Computed values

Al1 As1 B1 N1 in No. 156 | PBE (remark: doubtful: it includes the strain energy of another functional's geometry) | ΔH_f 0.07 eV atom⁻¹
α-Ta₅Si₃, Fmmm input geometry | r2SCAN (remark: doubtful: it includes the strain energy of another functional's geometry) | ΔH_f -0.67 eV atom⁻¹; vs observed: formation enthalpy -76 kcal/mol (298 K)
AgGaSn in I4mm | PBE (remark: doubtful: it includes the strain energy of another functional's geometry) | ΔH_f 0.07 eV atom⁻¹
Pt3Ni3P2 in P-4m2 | RPBE | ΔH_f -0.05 eV atom⁻¹
Si2CGe in R3m | PBE | ΔH_f 0.36 eV atom⁻¹
Br6 Se1 Tl2 in No. 225 | SevenNet-0 (machine-learned potential) | ΔH_f -0.62 eV atom⁻¹
ordered GaP₀.₅As₀.₅ in No. 8 | PET-MAD-S 1.6 (machine-learned potential) | ΔH_f -0.48 eV atom⁻¹
N2 Sn1 Zn1 in No. 156 | PET-OMat-S (machine-learned potential) | ΔH_f 0.08 eV atom⁻¹
Al2 Ba1 Hf1 O6 in No. 123 | LDA (remark: doubtful: it includes the strain energy of another functional's geometry) | ΔH_f -3.24 eV atom⁻¹
Ag3 Au3 Sn2 in No. 6 | MACE-MPA-0 (machine-learned potential) | ΔH_f -0.07 eV atom⁻¹
Fe1 Ni1 O2 in No. 12 | revPBE | ΔH_f -0.83 eV atom⁻¹
Ga1 La1 Ni2 Si1 in No. 107 | PBEsol | ΔH_f -0.68 eV atom⁻¹